PBE+U run on Na₆Mn₇O₁₄ (space group R3̄, rhombohedral) finished: largest spin moment on one atom = 3.920 μB
PBE+D3(BJ) run on ordered PtS₀.₅Se₁.₅ (space group P2/m, monoclinic), -1.5% strain applied along the [010] axis finished: volume = 19 Å³ per atom
rev-vdW-DF2 run on TaWSe₄ (space group P6̄m2, hexagonal) finished: energy of formation = -0.7 eV per atom
RPBE run on HfMoN₂ (space group P6̄m2, hexagonal), +1% equibiaxial strain in (112̄0) finished: density of states within about 0.2 eV of the Fermi level = 0.640 states/eV per atom, energy relative to the unstrained cell = 3.165 meV/atom, mean in-plane stress, positive in tension = 4.606 GPa
LDA run on pyrochlore TaAgO₃ (space group Fd3̄m, cubic) finished: energy of formation = -2.2 eV per atom
PET-OMat-S (machine-learned potential) run on GaBP2 (space group P3m1), +0.5% biaxial strain in the (0001) plane finished: volume = 16 Å³ per atom
rev-vdW-DF2 run on Ge₂InSbTe₅ (space group P3̄m1, trigonal), P3̄m1 chemical order, 33% hetero-pairs finished: density of states within about 0.4 eV of the Fermi level = 0.340 states/eV per atom, energy relative to the P3m1 order = 1.302 meV/atom
PBE0@PBE run on Sn₄Ge₂HfSiO₁₆ (space group Fmmm, orthorhombic) finished: calculated smallest direct gap = 3.979 eV
PET-OMat-S+D3(BJ) (machine-learned potential) run on AsSbSe3 (space group Pnma) finished: volume = 25 Å³ per atom
PBE+D3(BJ) run on InAlAsBi (space group R3m) (remark: doubtful) finished: shear modulus (Hill average) = 22.83 GPa, Young's modulus (Hill average) = 59.17 GPa, elastic constant C11 = 83.24 GPa, elastic constant C12 = 35.30 GPa, elastic constant C13 = 26.35 GPa, elastic constant C33 = 91.67 GPa
PBE run on ordered Ga₁.₅Al₀.₅AsBi (space group Cm, monoclinic) finished: volume = 28 Å³ per atom
CHGNet 0.3.0 (machine-learned potential) run on FeCo₂Pt (space group P2/m, monoclinic), shear strain of +2.25% between the [010] and [100] directions finished: energy relative to the unstrained cell = 0.701 meV/atom, shear stress = 0.826 GPa